Calculated properties

## CaAu2In (Fm-3m), Ga substituting for Au, 1 in 16
r2SCAN+SOC results
density of states within about 0.4 eV of the Fermi level: 0.362 states/eV per atom

## Co3Si (Cmcm)
PBEsol+DMFT results
largest lasting moment of a d shell in the paramagnet: 0.870 μB
largest instantaneous moment of a d shell: 1.608 μB
mass enhancement of the quasiparticles: 2.045

## Hg3ZnS4 (P-43m), cadmium substitutional on zinc, 1-in-4 replacement
DFT-LDA results
substitution energy: 0.50 eV

## Ag4Cu (001) surface (C2/c), 4.6-Å-thick slab
r2SCAN meta-GGA results
remark: doubtful
density of states within about 0.2 eV of the Fermi level: 0.254 states/eV per atom

## Zr2RuGa8 (P4/mmm)
DFT-LDA results
density of states within about 0.4 eV of the Fermi level: 0.374 states/eV per atom

## α-Ga4GeO8
DFT (PBEsol) results
calculated widest gap near the Fermi level: 2.269 eV
calculated gap between filled and empty levels: 2.269 eV

## Sc5Ag4In (P4/mmm), (110) surface, 7.2 Å film
DFT (PBEsol) results
work function: 3.68 eV

## Al5As3Sb2 (R3m), neutral arsenic vacancy (site 2 of 3), 40 atoms per supercell, pure elements as reference
optB88-vdW results
remark: doubtful: it includes the strain energy of another functional's geometry
formation energy: 3.13 eV

## K2BiSbS2Se2 (Cm)
TM results
remark: doubtful: it includes the strain energy of another functional's geometry
formation energy: -0.81 eV/atom

## Sc6Ru5Ag (001) surface (Immm), 13.5-Å-thick slab
r2SCAN meta-GGA results
work function: 4.05 eV

## YFe4Si2 (P42/mnm)
MS-B86bl results
net magnetic moment: 0.59 μB/atom

## BaLaAuTe3 (P21/m), neutral gold-on-tellurium antisite defect (next to 1 Au), 24-atom supercell
DFT (PBEsol) results
largest shift of a host atom: 0.760 Å

## Ti3WCo2 (P4/mmm)
MS1 results
density of states within about 0.4 eV of the Fermi level: 0.897 states/eV per atom

## NiBi2O6 (001) surface (P42/mnm), 19.5-Å-thick slab
HSE06 hybrid DFT results
net magnetic moment: 0.11 μB/atom

## In7GaAsSb7 (P1), neutral indium vacancy (site 5 of 7), 48-atom supercell
DFT (PBEsol) results
mean outward shift of the defect site's first shell of neighbours: -0.322 Å
largest shift of a host atom: 0.858 Å

## CuCdZn2O4 (P3m1), fluorine substitutional on oxygen (next to 3 Cd and 1 Cu), 25% F doping
DFT (PBEsol) results
density of states within about 0.4 eV of the Fermi level: 0.237 states/eV per atom
net spin moment of the cell: 0.000 μB
largest spin moment on one atom: 0.000 μB

## Zr3NbN3 (001) surface (Cmcm), 6.9-Å-thick slab
r2SCAN+SOC results
remark: doubtful: it includes the strain energy of another functional's geometry
surface energy: 1.70 J/m2

## Ti6Ga2C (Fm-3m), zinc substitutional on gallium, 1-in-8 replacement
optPBE-vdW results
density of states within about 0.4 eV of the Fermi level: 1.084 states/eV per atom
net spin moment of the cell: 8.667 μB
largest spin moment on one atom: 0.261 μB

## Mg6LaIn2 (P4/mmm), Cd substituting for In, 1 in 8
HSE06 hybrid DFT results
density of states within about 0.4 eV of the Fermi level: 0.323 states/eV per atom

## LaYPd6 (P4/mmm), calcium substitutional on yttrium, 1-in-4 replacement
r2SCAN meta-GGA results
density of states within about 0.4 eV of the Fermi level: 0.444 states/eV per atom

## LaScFe2O6 (R3), neutral scandium-on-iron antisite defect (site 1 of 2), 40 atoms per supercell, pure elements as reference
r2SCAN+rVV10 results
formation energy: -5.65 eV

## CuAl2-type Ta2Ni (I4/mcm)
MS0 results
density of states within about 0.4 eV of the Fermi level: 0.884 states/eV per atom

## rock-salt SrPo (001) surface, 6.8-Å-thick slab
r2SCAN meta-GGA results
ionization energy: 4.75 eV

## RhCuZn6 (Pmm2), neutral rhodium vacancy, 32-atom supercell
r2SCAN+SOC results
density of states within about 0.4 eV of the Fermi level: 0.285 states/eV per atom